Calculated properties

formula	space group	case	functional	result	measured
Ir1 Pt1 Si2 Zr2	Pmn2_1	-	LDA	average DOS within approximately ±0.4 eV of the Fermi level 0.482 states/eV per atom	-
magnesium telluride	R3m	+1% (0001) biaxial strain, out-of-plane dimension fixed	GGA-PBEsol	theoretical energy gap 2.25 eV	unstrained MgTe (phase not stated): band gap 3.49 eV
In4 N1 P3	P3m1	-	GGA-PBEsol	V/N 22.8 A^3/atom	-
Cl2 Cu1 Li4 N1	Immm	-	HISS	hole effective mass mh* harmonically averaged over directions 1.111 mₑ; modulus of rigidity (Hill average) 23.19 GPa; Young's modulus E in the Hill approximation 58.58 GPa; ω_max(Γ) of the simulation cell 804.6 cm-1; ν_VRH 0.263; polycrystalline P-wave velocity 5.521 km s⁻¹	-
Cs1 P1 Sn1	R3m	-	MACE-MPA-0 (machine-learned potential)	V/N 33.5 A^3/atom	-
CoAu3	R-3m	-	GGA-PBEsol	bulk modulus B0 177 GPa	-
cadmium carbodiimide	R-3m	under +1.5% shear between [0001] and [11-20]	GGA-PBEsol	elastic strain energy 0.108 meV/atom; stress in shear 0.177 GPa	-
half-Heusler ScPdSb	-	ε_biax = +1% in the (001) plane	PET-OMat-S (machine-learned potential)	elastic strain energy 1.970 meV/atom; ⟨σ∥⟩ (tension positive) 1.448 GPa	-